Calculated properties

1. Ru$_{2}$CuAl$_{3}$ [Cmmm]: mBEEF heat of formation -0.76 eV/atom
2. RhIrAl$_{2}$ [Fm$\bar{3}$m]: BEEF-vdW heat of formation -1.03 eV/atom
3. BaMgIn$_{3}$ [I$\bar{4}$m2]: r²SCAN+rVV10 heat of formation -0.50 eV/atom
4. Rb$_{2}$ThCl$_{4}$IBr [Cm]: MS0 heat of formation -2.11 eV/atom
5. Zr2CrMn2Fe [C2/m]: r²SCAN (remark: doubtful) heat of formation -0.12 eV/atom
6. InGa4Sb2As3 [R3m]: HSE06 (remark: doubtful: it includes the strain energy of another functional's geometry) heat of formation -0.29 eV/atom
7. Sr2PdPtSn6 [Amm2]: r²SCAN+SOC (remark: doubtful: it includes the strain energy of another functional's geometry) heat of formation -0.61 eV/atom
8. In2Ga2Te5S [Cm]: r²SCAN+D3(BJ) heat of formation -0.42 eV/atom
9. ScIn$_{3}$S$_{6}$ [R3]: WC (remark: doubtful: it includes the strain energy of another functional's geometry) heat of formation -0.91 eV/atom
10. WPd$_{6}$Zn [P4/mmm]: HSE06 (remark: doubtful: it includes the strain energy of another functional's geometry) heat of formation -0.32 eV/atom
11. V5W4 [P-3m1]: PET-MAD-S 1.6 (machine-learned potential) heat of formation -0.12 eV/atom
12. K$_{2}$NaInF$_{6}$ [I4/m]: LDA (remark: doubtful: it includes the strain energy of another functional's geometry) heat of formation -2.93 eV/atom